{"formula": "W3O4Se2", "sg": "P63/m", "xc": "r²SCAN+rVV10", "cell volume per atom [A^3/atom]": 15}
{"formula": "MnVSe3F", "sg": "Cm", "xc": "r²SCAN+rVV10", "cell volume per atom [A^3/atom]": 19}
{"formula": "trigonal Fe4CoNiPd2Al8", "sg": "P3m1", "xc": "r²SCAN+rVV10", "cell volume per atom [A^3/atom]": 14}
{"formula": "tetragonal Ba2V2Se5", "sg": "I4/mmm", "xc": "r²SCAN", "cell volume per atom [A^3/atom]": 34}